Na3BeO3 (#14) / r2SCAN / ΔEf -1.77 eV per atom
Cs3UCl7 (#8) / r2SCAN+U / ΔEf -2.23 eV per atom